Computed values

With DFT-r2SCAN, we obtain for an O atom (bonded to 2 In, 1 Ga and 1 Zn at 1.86 to 2.19 Å) in amorphous InGaZnO₄ with a low mass density of 5.24 g cm⁻³ (defect-free, quenched sample 5) (remark: such values missed their lab check; a learned potential made the glass) a C_Q(¹⁷O) of 3.16 MHz and an EFG tensor asymmetry of 0.38.